Computed values

compound	space group	system	method	remark	pair interaction energy (negative = attractive) [eV]
Li₁₂Cu₃Se₂Br₁₃	Cm	distant dopant pair	HSE06	doubtful: it includes the strain energy of another functional's geometry	1.206
Fe₈Al₇Pt	Cmmm	intermediate pair	r²SCAN	doubtful: it includes the strain energy of another functional's geometry	-1.696
Ir₇SbSi₁₀	Pm	intermediate pair	SCAN+rVV10	doubtful: it includes the strain energy of another functional's geometry	-0.621
Hf₁₀MoGe₅	Pm	intermediate pair	HSE06	doubtful: it includes the strain energy of another functional's geometry	0.324
Mg2Ac4Ni2O11N	Pm	close pair	r²SCAN+rVV10	doubtful: it includes the strain energy of another functional's geometry	-2.413
Mg₇PdC₄	Immm	close dopant pair	PBEsol	-	-0.387
NbNi17	C2/m	middle pair	r²SCAN	doubtful: it includes the strain energy of another functional's geometry	-0.387
BGe5N8	P1	close pair	PBEsol	doubtful: the reference from which the result counts may be unsound	0.082
FeIr3Ag2Rh10	Pmm2	close pair	PET-OMat-S (machine-learned potential)	-	-0.271
PdPt11Te6	P1	close pair	r²SCAN	doubtful: the cells may differ in a second way, such as a distortion that only some of them made, so their differences needn't come from the stated change	0.200
Cd₅RuTe₆	P1	close dopant pair	WC	doubtful: it includes the strain energy of another functional's geometry	-2.012
Ti₄MoRh₁₁	Amm2	close dopant pair	HSE12s	doubtful: it includes the strain energy of another functional's geometry	0.103
Mo₂Al₂B₇C	Fmm2	close dopant pair	HSE06	doubtful: it includes the strain energy of another functional's geometry	0.586
Ca₃Zr₃Te₃S₂O₁₆	P1	intermediate pair	rev-vdW-DF2	doubtful: it includes the strain energy of another functional's geometry	-0.080
Ag₁₀Au₂AlSn₃	P4mm	intermediate pair	HSE06	doubtful: it includes the strain energy of another functional's geometry	0.143
Ta9As2Te16	P1	close pair	HSE06+D3(BJ)	doubtful: it includes the strain energy of another functional's geometry	-0.145
Al₁₆P₁₀SiAs₅	Cc	distant dopant pair	HSE06	doubtful: it includes the strain energy of another functional's geometry	-0.062
In₃Ga₂AlGeSb₅	Fmm2	intermediate pair	r²SCAN	doubtful	-0.027
Ta₄CrMo₅C₄N₆	P3m1	close dopant pair	r²SCAN	doubtful: the cells may differ in a second way, such as a distortion that only some of them made, so their differences needn't come from the stated change	-0.633
InGa₅AlSb₇	P1	intermediate pair	r²SCAN+D3(BJ)	-	-0.049
Hf₃Nb₆Al₅Hg	Amm2	intermediate pair	HSE06	doubtful: it includes the strain energy of another functional's geometry	-0.266
TaTi₉Rh₆	Cmmm	close dopant pair	r²SCAN	doubtful	0.016
Sr2Ga6Al7Si	Immm	close pair	PET-MAD-S 1.6 (machine-learned potential)	-	0.226
Ga₈TaTe₇	C2/m	close dopant pair	HSE06+D3(BJ)	doubtful: it includes the strain energy of another functional's geometry	-3.631
Y₄Hf₄Zn₇Cd	C2/m	distant dopant pair	HSE06	doubtful: it includes the strain energy of another functional's geometry	-0.007
Se₁₈S₈I	P1	close dopant pair	rVV10	-	-0.806
Ag₄In₂B₂PSe₇	P1	close dopant pair	PBEsol	-	0.018
Ga₇SeN₈	Cm	distant dopant pair	HSE12s	doubtful: it includes the strain energy of another functional's geometry	-1.085
Ir₂W₂PO₉	Cm	distant dopant pair	vdW-DF3-opt2	doubtful: it includes the strain energy of another functional's geometry	0.855
Mg₅NiRh₅P	C2/m	close dopant pair	HSE06	doubtful: it includes the strain energy of another functional's geometry	0.084
Al2Fe25	R-3m	far pair	MEAM (force field)	doubtful: the cells may differ in a second way, such as a distortion that only some of them made, so their differences needn't come from the stated change	-0.030
Li18Th9As16Se2	C2/m	middle pair	SevenNet-l3i5 (machine-learned potential)	-	0.136